{"formula": "orthorhombic Ag₂GeSe₂S", "sg": "Cmc2₁, #36", "xc": "HSE06 + SOC", "undoped conductivity over relaxation time (a, 600 K) [×10¹⁸ per Ω m s]": 0.00014, "undoped conductivity over relaxation time (a, 900 K) [×10¹⁸ per Ω m s]": 0.0072, "undoped conductivity over relaxation time (b, 600 K) [×10¹⁸ per Ω m s]": 0.00013, "undoped conductivity over relaxation time (b, 900 K) [×10¹⁸ per Ω m s]": 0.0069, "undoped conductivity over relaxation time (c, 600 K) [×10¹⁸ per Ω m s]": 0.00020, "undoped conductivity over relaxation time (c, 900 K) [×10¹⁸ per Ω m s]": 0.011}